{"formula": "BaSrLaBiO6", "sg": "P-1", "xc": "DFT-r2SCAN", "electronic permittivity": 4.35, "ionic permittivity": 17.5, "refractive index": 2.09, "birefringence": 0.021, "reflectance below the gap": 0.124, "electronic polarisability [Å³ per formula unit]": 20.8}